Calculations on a defect pair of a Sn dopant on a Hf site and an O self-interstitial in monoclinic HfO2 (charge -1, spin 1/2, about C1 symmetry, nucleus: O with 1 O at 2.04 Å and 3 Hf at 2.08 to 2.20 Å, 2.04 Å from the atom with the most spin) with r²SCAN on HSE06 geometries (remark: this charge is never the stable one) yield a quadrupole coupling eQVzz/h of ¹⁷O of -3.94 MHz and a net spin on the atom (in its Voronoi cell) of 0.374 electrons.

With r²SCAN on HSE06 geometries, we obtain for Hf on Zr's site next to Si on Zr's site in monoclinic ZrO2 (space group P21/c) (charge -1, spin 1/2, about C1 symmetry, nucleus: O with 3 Zr at 2.08 to 2.14 Å, 2.84 Å from the atom with the most spin) a quadrupole coupling eQVzz/h of ¹⁷O of 0.85 MHz and a net spin on the atom (in its Voronoi cell) of 0.045 electrons.